- Cr5Rh (space group P4/mmm): r²SCAN closest Cr–Cr contact distance 2.54 Å, minimum chromium–rhodium bond distance d_min 2.63 Å
- Ca1 Mg2 Zn1 (space group Cmcm): r²SCAN minimum magnesium–zinc bond distance d_min 2.76 Å, minimum calcium–zinc bond distance d_min 3.22 Å
- monoclinic FePO4·2H2O: r2SCAN+U minimum hydrogen–oxygen bond distance d_min 0.98 Å, minimum phosphorus–oxygen bond distance d_min 1.54 Å, minimum iron–oxygen bond distance d_min 1.97 Å
- La3Ti2TaO11 (space group Pmc21): r²SCAN minimum titanium–oxygen bond distance d_min 1.78 Å, minimum tantalum–oxygen bond distance d_min 1.89 Å, minimum lanthanum–oxygen bond distance d_min 2.39 Å
- Mn1 Ni1 Rb2 S4 (space group Fddd): r2SCAN+rVV10 minimum manganese–sulfur bond distance d_min 2.18 Å, minimum nickel–sulfur bond distance d_min 2.20 Å, minimum rubidium–sulfur bond distance d_min 3.40 Å
- sodium copper trifluoride (space group P2_1/c): r²SCAN minimum copper–fluorine bond distance d_min 1.86 Å, minimum sodium–fluorine bond distance d_min 2.26 Å
- Ca1 Si1 Sr1 (space group F-43m): r²SCAN minimum calcium–silicon bond distance d_min 3.20 Å, minimum strontium–silicon bond distance d_min 3.20 Å
- Bi2PdAuO6 (space group P21/c): r²SCAN minimum gold–oxygen bond distance d_min 2.01 Å, minimum palladium–oxygen bond distance d_min 2.01 Å, minimum bismuth–oxygen bond distance d_min 2.22 Å